Simulation summary

r²SCAN run on Ru2CuAl3 [P4/nmm, #129], neutral B_i defect, supercell size: 24 atoms finished: density of electronic states g(E) within roughly 0.4 eV on either side of the Fermi level = 0.337 states/eV per atom
TASK run on A15 Mo3Ge [Pm-3n, #223], W_Mo defect, 1 in every 24 substituted finished: density of electronic states g(E) within roughly 0.4 eV on either side of the Fermi level = 0.458 states/eV per atom